Simulation summary

When Zn5STe4 [R3m] is calculated with DFT-PBE, the ΔEf is -0.49 eV per atom.
When In4PAs2Sb [Amm2] is calculated with PET-OMat-S (machine-learned potential), the ΔEf is -0.17 eV per atom.